DFT results

orthorhombic Au2O3 (Fdd2), chlorine incorporated on the oxygen sublattice (Cl_O), site 8a at 0 0 0.06; HSE06 hybrid DFT; (+/0) thermodynamic transition level above the valence band edge: 1.73 eV; (+/0) thermodynamic transition level below the conduction band edge: 0.79 eV; (0/-) thermodynamic transition level above the valence band edge: 2.11 eV; (0/-) thermodynamic transition level below the conduction band edge: 0.40 eV